According to LDA, polar orthorhombic (Pca21) Hf0.5Zr0.5O2 with Y on 6.25% of the cation sites and Cl on 3.12% of the anion sites (σ = 0, single SQS configuration, Hf15Zr15Y2O62Cl2) (remark: not checked against measurements) has a lattice constant a of 5.242 Å, a lattice constant b of 5.047 Å and a lattice constant c of 5.050 Å.
At the rev-vdW-DF2 level, gallium adatom on a free-standing trigonal-prismatic (2H) MoS2 monolayer (remark: depends on the cell's size; a carrier spreads over the cell; not checked against measurements) shows a formation energy when neutral (from solid Ga) of 1.25 eV.
According to harmonic transition-state theory on rev-vdW-DF2, the reaction Al(CH3)2Cl* → Al(CH3)Cl* + CH3* on Al-terminated γ-TiAl(110) precovered with 4.4 N(CH3)2 per nm² (lateral cell area: 1.37 nm²) (remark: this method missed its lab check on clean surfaces' barriers; may be too fast, as any rise to the separated fragments isn't counted) has a log10 of the forward rate constant in s⁻¹ (200 °C) of -2.2, a log10 of the forward rate constant in s⁻¹ (300 °C) of -0.1, a log10 of the forward rate constant in s⁻¹ (400 °C) of 1.3 and a log10 of the reaction probability per collision from the gas (300 °C, if the layer doesn't block it) of -13.0.
According to DD-r2SCAN, In on Ga's site next to interstitial N in wurtzite GaN in P63mc (net spin 1 μB at charge +2 and 2 μB at charge +1) (remark: the pair isn't bound at some charges; such values missed their lab check) has a vertical emission energy if radiative (electron capture at charge +2) of 2.13 eV and a vertical photoionization energy (hole release from charge +2) of 1.56 eV.
At the HSE06 level, the (Al_Hf + Ta_Hf) complex in HfO2 in #29 (charge +1, spin 1/2, about C1 symmetry, nucleus: Hf with 7 O at 2.02 to 2.46 Å, 2.46 Å from the atom with the most spin) (remark: the electron may be partly the host's own; the isotropic part lacks core polarization) shows a principal ¹⁷⁷Hf hyperfine value (smallest in size) of -8.40 MHz, a principal ¹⁷⁷Hf hyperfine value (middle in size) of -9.21 MHz and a principal ¹⁷⁷Hf hyperfine value (largest in size) of -9.45 MHz.
At the HSE06 on r2SCAN+rVV10 geometries level, the polar Pca2₁ phase of HfO2 with 6.25 cat.% Mg and 12.5 cat.% Nb (stress-free cell, one SQS of composition Hf26Nb4Mg2O64, uniform +P to -P reversal, polar ↔ spacer layers) shows a calculated band gap (at the transition state) of 4.8 eV.
At the ωB97X-D3(BJ) level, the metathesis reaction SnCl4 + SiF4 → SnCl3F + SiClF3 in the gas phase shows a Sn-Cl distance (reacting bond in the first reactant) of 2.28 Å, a Sn-Cl Mayer bond order (reacting bond in the first reactant) of 1.04, a Hirshfeld charge on the Sn in the first reactant of 0.56 e, a Si-F distance (reacting bond in the second reactant) of 1.57 Å, a Si-F Mayer bond order (reacting bond in the second reactant) of 1.20 and a Hirshfeld charge on the Si in the second reactant of 0.69 e.
At the r2SCAN level, the (Cu_Ga + H_i) complex in zinc-blende GaAs in #216 (total magnetic moment 1 μB for q = 0 and 0 μB for q = -1) (remark: depends on the cell's size) shows a mass-weighted displacement ΔQ between the charge states (0/-1) of 1.36 amu^½ Å and a largest displacement of an atom between the charge states (0/-1) of 0.05 Å.
According to r2SCAN, an O vacancy with added Cl near the interface of Al2O3 on cation-terminated In0.5Ga0.5As(001) (0.1 Å into the In0.5Ga0.5As from interface 1, the upper cation-terminated (001) face of In0.5Ga0.5As against Al2O3) (remark: one site in one model; includes a wider rearrangement of the stack; not checked against measurements) has a binding energy (positive if bound) relative to a free Cl atom (Fermi level at the VBM of In0.5Ga0.5As) of 2.78 eV, a binding energy (positive if bound) relative to a free Cl atom (Fermi level at mid-gap of In0.5Ga0.5As) of 2.69 eV and a binding energy (positive if bound) relative to a free Cl atom (Fermi level at the CBM of In0.5Ga0.5As) of 2.59 eV.
At the B3LYP-D4/C-PCM level, the third transition state in the aqueous cleavage of the Si-O bond of SiF3-OSi(OH)3 (a cluster model of SiO2) by HF (6 further explicit waters, etchant at 1 mol/L, associative path; at this point: H transfer) shows a Si-O distance (bond to the leaving group) of 1.856 Å and a magnitude of the imaginary frequency of 523 cm-1.
According to HISS + one-dimensional multiphonon theory with HSE06 coupling, a Sc_Zr center in monoclinic ZrO2 in #14 (total magnetic moment 2 μB for q = +1 and 1 μB for q = 0, metastable configuration at q = 0) (remark: the same atoms are lower as another defect; the host also self-traps holes; from an extrapolated curve; such values missed their lab check badly, and real capture can be far faster) has a direct multiphonon capture cross-section at 300 K (hole capture at charge 0) of 3.2e-15 cm².
At the optB88-vdW//rev-vdW-DF2 level, H elimination from adsorbed cyclo[C(CHCH2)CCCHCH] to adsorbed cyclo[C(CHCH)CCCHCH] plus adsorbed H on the Al-terminated NiAl(100) surface (remark: not checked against measurements) shows a reaction energy (each species adsorbed separately) of -0.31 eV.
According to r2SCAN, the (B_Si + Pt_Si) complex in c-Si (total magnetic moment 0 μB for q = +1 and 1 μB for q = 0) has a mass-weighted displacement ΔQ between the charge states (+1/0) of 1.20 amu^½ Å and a largest displacement of an atom between the charge states (+1/0) of 0.06 Å.
According to DD-RSH-CAM, a Sn_Mg center in MgZnO2 in #26 (chemically ordered alloy) (remark: a further charge may be stable) has a highest stable charge of 2 e and a lowest stable charge of 0.00 e.
According to r2SCAN+rVV10//rev-vdW-DF2, the reaction Ru(tmm)(CO)3* → Ru(CH2C(CH)CH2)(CO)3* + H* on Al-terminated RuAl(100) precovered with 14.9 Al per nm² (1.61 nm² cell, tmm: trimethylenemethane) (remark: the same calculation in rev-vdW-DF2 missed its lab check on clean surfaces' barriers; the surface itself rearranges; the layer is metastable; a lower path, on which other bonds change too, may exist) has an energy of the transition state relative to the gas-phase reactant of -0.16 eV.
According to CCSD(T)//ωB97X-D3(BJ), the gas-phase ion-pair formation e⁻ + MoCpMe(CO) → MoCp(CO)⁺ + CH3⁻ + e⁻ (remark: not checked against measurements; some of this molecule's thresholds have a large triples correction; a ground state's spin is unsure) has a thermochemical threshold energy at 0 K of 8.85 eV.
At the r2SCAN on HSE06 geometries level, N on O's site next to a vacancy of In in bixbyite In2O3 in Ia-3 (charge +1, spin 1/2, on the In site with 6 O at a mean 2.19 Å, about C1 symmetry, nucleus: In with 6 O at 2.14 to 2.25 Å, 3.0 Å from the atom with the most spin) (remark: this charge is never the stable one; rough, as it's sensitive to the k-mesh; the isotropic part lacks core polarization) shows an isotropic ¹¹⁵In hyperfine coupling a of 188 MHz and an axial ¹¹⁵In hyperfine coupling b (A∥ = a + 2b) of 6.26 MHz.
According to optB88-vdW//rev-vdW-DF2, the reaction cyclo[CCCH2CHCHCHCHCH2]* → cyclo[CCCH2CHCHCHCHCH]* + H* on Al/Cu-terminated θ-CuAl2(101) (remark: the same calculation in rev-vdW-DF2 missed its lab check) has an activation barrier from the adsorbed reactant of 1.17 eV.
According to r2SCAN, a Ga atom (bonded to 4 O; 3.12 Å from the defect) at an O vacancy with two H 4.2 and 7.2 Å away (charge +2; as one H on metal and a hydroxyl; the missing O was bonded to 3 Ga; the metals nearest to the vacant site are Ga at 1.9 Å, Ga at 2.2 Å, Ga at 2.3 Å, Ga at 3.0 Å and Ga at 3.0 Å) in amorphous In-Ga mixed oxide with a molar In-to-Ga ratio of 1:5 (remark: not checked against measurements; a learned potential made the glass; without the cell's charged background, about 0.2 eV higher per unit of positive charge; with the core hole its sign may differ) has an initial-state Ga 1s binding-energy shift (relative to its element's mean in the defect-free film) of -0.16 eV and an initial-state Ga 1s binding-energy shift (relative to the same atom without the defect) of -0.05 eV.
According to harmonic transition-state theory on r2SCAN+rVV10//rev-vdW-DF2, bond scission in adsorbed N2H4 to give 2 NH2* on Rh(100) (remark: the same calculation in rev-vdW-DF2 missed its lab check on barriers) has a log10 of the forward rate constant in s⁻¹ (200 °C) of 8.8, a log10 of the forward rate constant in s⁻¹ (300 °C) of 9.7, a log10 of the forward rate constant in s⁻¹ (400 °C) of 10.3, a log10 of the backward rate constant in s⁻¹ (300 °C, per site at unit coverages) of -8.5 and a log10 of the reaction probability per collision from the gas (300 °C) of 0.0.
According to LAK on r2SCAN geometries, an In atom (neighbours O at 2.08, 2.08, 2.11, 2.12 and 2.24 Å; nearest metal Ga at 2.91 Å; 2.49 Å from the defect) at an O vacancy (charge +2; the missing O was bonded to 2 In and 1 Ga; nearest metals Ga at 2.2 Å, In at 2.5 Å, Ga at 2.5 Å, In at 2.9 Å and In at 3.5 Å) in amorphous In-Ga mixed oxide with a molar In-to-Ga ratio of 1:2 (remark: such values missed their lab check, which had only other elements; a learned potential made the glass; the sign means little, as η is near 1) has a quadrupole coupling C_Q of ¹¹⁵In of -204 MHz and a field-gradient asymmetry η of 0.92.
According to LAK on r2SCAN geometries, a Ga atom (bonded to 4 O at 1.82 to 1.96 Å) in amorphous In-Ga-Zn oxide (In:Ga:Zn = 4:1:1) (defect-free, quenched sample 7) (remark: such values missed their lab check; a learned potential made the glass; the sign means little, as η is near 1) has a quadrupole coupling C_Q of ⁷¹Ga of -19.8 MHz.
According to r2SCAN, the (Na_Zn + V_Zn) complex in zinc-blende ZnS in #216 (defect charge of -1) (remark: such values missed their lab check, which had only other elements) has an initial-state S 2p binding-energy shift from the perfect crystal (one atom 3.9 Å from the defect's centre) of -1.13 eV, an initial-state Zn 2p binding-energy shift from the perfect crystal (mean over 2 atoms 4.9 Å from the defect's centre) of -0.44 eV, an initial-state Zn 2p binding-energy shift from the perfect crystal (mean over 2 atoms 5.0 Å from the defect's centre) of -0.53 eV and an initial-state Zn 2p binding-energy shift from the perfect crystal (one atom 5.5 Å from the defect's centre) of -0.56 eV.
According to r2SCAN+rVV10, a 6-atom Ru cluster on β-Si3N4(10-10) with 4.5 NH2 and 4.5 NH per nm² (lowest flat-lying form) (remark: the flat form isn't level) has a shortest Ru-Ru distance within the cluster of 2.22 Å, a shortest distance to a surface H atom of 2.10 Å, a net Bader charge on the cluster of 0.11 e, a net Hirshfeld spin moment on the cluster of 1.9 μB and an adhesion energy against the free cluster frozen in this shape (positive if bound) of 4.54 eV.
According to optB88-vdW on rev-vdW-DF2 geometries, an ordered monolayer of the carboxylic acid C7HF5O2 (R-COOH → RCOO* + ½ H2, R = pentafluorophenyl) on clean Au(111) single-crystal surface (grafting density 3.92 molecules/nm², 2 per simulation cell) (remark: not checked against measurements; noisy by about 0.05 eV; without the herringbone reconstruction) has a work function of the uncoated surface of 5.51 eV.
At the dielectric-dependent range-separated hybrid r2SCAN level, Br_Se in free-standing monolayer InSe (remark: such values missed their lab check) shows a transition level above valence band (+1/-1) of 2.40 eV, a transition level below conduction band (+1/-1) of 0.78 eV and a transition level relative to the vacuum level (+1/-1) of -4.55 eV.
According to LDA on r2SCAN+rVV10 geometries, FE Hf0.5Zr0.5O2(111) (Pca2_1) between (111)-oriented rhodium plates with no voltage across them (6 cation planes thick, ordered alloy, fcc Rh strained to fit the film, abrupt single-domain model, polarization counted from cubic fluorite, with 1 O added for each outermost cation at its top interface, polarized away from the top interface) (remark: not checked against measurements; includes any change in the interface's reconstruction) has an energy change from the stoichiometric interface (relative to O2 at 0 K, uncorrected) of -1.84 eV per O added.
According to r2SCAN, the (Be_Si + Cl_C) complex in 4H-SiC (4H polytype, +1 charge state, at the C site with 4 Si neighbors at 1.89 Å and the Si site with 4 C neighbors at 1.89–1.90 Å) (remark: such values missed their lab check) has an initial-state C 1s binding-energy shift from the perfect crystal (mean over 2 atoms 2.2 Å from the defect's centre) of -0.49 eV, an initial-state C 1s binding-energy shift from the perfect crystal (one atom 2.3 Å from the defect's centre) of -0.49 eV, an initial-state Si 2p binding-energy shift from the perfect crystal (mean over 2 atoms 2.8 Å from the defect's centre) of 1.33 eV, an initial-state Si 2p binding-energy shift from the perfect crystal (one atom 2.9 Å from the defect's centre) of 1.38 eV, an initial-state Si 2p binding-energy shift from the perfect crystal (mean over 4 atoms 3.1 Å from the defect's centre) of 0.15 eV and an initial-state C 1s binding-energy shift from the perfect crystal (mean over 2 atoms 3.3 Å from the defect's centre) of 0.67 eV.
At the RPBE//rev-vdW-DF2 level, the reaction HCOOH* → COOH* + H* on Ru(0001) precovered with 5.9 Cl per nm² (1.02 nm² cell) shows an activation barrier from the adsorbed reactant of 0.85 eV, a reverse activation barrier from the separately adsorbed products of 0.89 eV and an energy of the transition state less that on the clean surface, both relative to the gas of 0.44 eV.
At the r2SCAN+rVV10 on rescaled r2SCAN geometries level, sulfur trapped by the aluminum vacancy in TiAlN2 in #141 (remark: not checked against measurements; the small cell strains the interstitial, raising its energy; the lone vacancy reconstructs, with one Ti atom moved from its own site to a site of Al) shows a log10 of the vacancies per host atom needed to trap half of the S (100 °C) of -16.7, a log10 of the vacancies per host atom needed to trap half of the S (400 °C) of -9.4 and a log10 of the vacancies per host atom needed to trap half of the S (800 °C) of -5.9.
According to RPBE//r2SCAN+rVV10, the reaction Cu* + TiF4(g) → [1 Ti in Cu's place, with 2 F adsorbed]* + CuF2(g) at a top Cu atom (originally bonded to 3 O) on unpassivated CuO(111) surface (A = 1.39 nm² per surface cell) (remark: not checked against measurements; its electronic state is in doubt; r2SCAN+rVV10 distorts this crystal's cell) has a reaction energy of the conversion of 2.30 eV.
According to r2SCAN+rVV10, one Si atom on a free-standing hexagonal BN monolayer with one N atom and its three nearest neighbours removed and each of the 6 pore-edge atoms saturated by one H (at the point of landing) has a harmonic wavenumber of the guest with the sheet held still (highest mode) of 224 cm-1 and a harmonic wavenumber of the guest with the sheet held still (2nd highest mode) of 117 cm-1.